Computed values

Calculations on Cu3(SeO3)2I2 (C2/m) with r2SCAN+rVV10 yield an exfoliation energy of 13.0 meV/Å², an exfoliation energy of 28 meV/atom and a layer ionisation energy of 6.45 eV.